Simulation summary

r²SCAN+D3(BJ) gives BiSbS2Te (Cm, #8) a highest zone-centre vibration of the computed cell of 255.5 cm⁻¹.
r2SCAN gives RaCaSeTe (R3m, #160) a highest zone-centre vibration of the computed cell of 187.3 cm⁻¹.
HSE06 gives LiCu2VS3Se (Cm, #8) a highest zone-centre vibration of the computed cell of 485.6 cm⁻¹ and an energy of mixing from Cu3VS3Se and Li3VS3Se in the R3m structure of -3.955 meV/atom.
r2SCAN gives SrMg2P2 (strontium magnesium phosphide) (P-3m1, #164) a highest zone-centre vibration of the computed cell of 312.5 cm⁻¹.
PET-OMat-S (machine-learned potential) gives KAgN2S6 (R3m) a highest zone-centre vibration of the computed cell of 805.0 cm⁻¹.
MACE-MPA-0 (machine-learned potential) gives PbSO (P21212, #18) (remark: doubtful: it relaxed to a cell whose proportions differ from the given one's by over 8%) a highest zone-centre vibration of the computed cell of 495.6 cm⁻¹ and an energy of mixing from PbO2 and PbS2 in the Pbcn structure of 18.16 meV/atom.
HSE06 predicts that NaLaLiInCl6 (R3, #146) has a highest zone-centre vibration of the computed cell of 251.5 cm⁻¹.
PBEsol predicts that rock salt indium(III) nitride has a highest zone-centre vibration of the computed cell of 479.0 cm⁻¹, a Poisson's ratio (Hill average) of 0.255, a longitudinal speed of sound in a polycrystal of 6.118 km/s, a transverse speed of sound in a polycrystal of 3.507 km/s and an elastic Debye temperature of 498.9 K. Experiment gives InN (P63mc) a Debye temperature of 660 K (calorimetric, fit over narrow temperature range, heat capacity Debye fit).
PET-OMAD-S (machine-learned potential) gives RuWO4 (I41md) a highest zone-centre vibration of the computed cell of 844.7 cm⁻¹.
rVV10 predicts that Al2P2SeS5 (Cm, #8) has a highest zone-centre vibration of the computed cell of 484.9 cm⁻¹ and an energy of mixing from AlPSe3 and AlPS3 in the C2/m structure of 16.63 meV/atom.
r2SCAN predicts that Cs3La3Te2S4 (P1, #1) has a highest zone-centre vibration of the computed cell of 227.8 cm⁻¹ and an energy of mixing from CsLaTe2 and CsLaS2 in the R3m structure of 29.82 meV/atom.
HSE06 gives Cu2HgSnSeS2Te (Cm, #8) a highest zone-centre vibration of the computed cell of 318.2 cm⁻¹ and an energy of mixing from Cu2HgSnSe3Te and Cu2HgSnS3Te in the Cm structure of 7.354 meV/atom.